DD-RSH-CAM run on monoclinic Cd1 S7 Se1 Zn7 [Pm], neutral missing S atom (site 1 of 7), 32-atom cell finished: calculated widest DOS gap near the Fermi level EF = 2.753 eV, calculated energy separation between the highest filled and lowest empty states = 2.753 eV
mBEEF run on orthorhombic B4 Mn1 [Pnnm], (010) facet, 10.7 Å film (remark: doubtful: it includes the strain energy of another functional's geometry) finished: surface energy = 4.16 J/m2